Crystal & Symmetry & System & Method & Long-wave refractive index by DMFT \\
\hline
VCa$_2$O$_3$ & Immm & double counting: following, bands: r2scan, kelvin: 600, wavelength: 633 & r2SCAN+DMFT at 600 K with no U on the anions, paramagnetic, at long wavelengths & 2.01 \\
spinel iron orthogermanate & - & - & PBEsol+DMFT at 600 K with no U on the anions, paramagnetic, at long wavelengths & 2.08 \\
grattarolaite (Fe3O3(PO4)) & R3m & - & PBEsol+DMFT at 600 K with no U on the anions, paramagnetic, at long wavelengths & 1.774 \\
FeYBa$_2$O$_5$ & P2$_1$/c & - & PBEsol+DMFT at 600 K with no U on the anions, paramagnetic, at long wavelengths & 2.048 \\